DFT (r2SCAN) gives Mg3ZrO5 (Pc) a calculated band gap of 4.4 eV.
r²SCAN+U gives Ni2 O5 Sr2 (Pbam, #55) a net moment of 0.2 μB/atom.